Calculated properties

1. gaseous Mn(OH)2, name: dihydroxomanganese: PBE0-D3(BJ)//ωB97X-D3(BJ) (remark: not checked against measurements) IE_v 9.70 eV, adiabatic ionization energy (AIE) 9.16 eV, vertical electron affinity 0.52 eV, electron affinity (adiabatic) 0.67 eV, anion vertical detachment energy 0.79 eV
2. near-interface Al_Ga in an a-Al₂O₃/a-InGaZnO₄ stack, z = 0.4 Å into amorphous InGaZnO₄, with z = 0 at interface 1: r2SCAN meta-GGA (remark: one site in one model; shallow levels aren't counted) stable defect charge from VBM to CBM of amorphous InGaZnO₄ 0.00 e
3. rhombohedral LaAlO3 (R-3c), interstitial H, with the pure elements as reservoirs: r2SCAN with HSE06 band edges (remark: a lower state may be missing; not checked against measurements) defect formation enthalpy with the Fermi energy at midgap 1.09 eV, thermodynamically stable charge state at EF = E_VBM + Eg/2 1 e
4. Ru (ruthenium) (P6₃/mmc), suspended (0001)-oriented film, 1.07 nm in thickness,, slab of 5 atomic layers, ordered H adlayer (7.9 atoms/nm²) on the top surface, 300 K, transport along [11̄00]: PBEsol on rescaled r2SCAN geometries (remark: not checked against measurements) ballistic conductance per unit width 22.6 G₀/nm, G_ballistic/A 1.65 ×10¹⁵ S/m², specific ballistic conductance (G/A) divided by its bulk value 1.16, conductivity relative to bulk at the same constant relaxation time 0.854, ballistic conductance normalised by that of the bare film for the same transport direction 0.925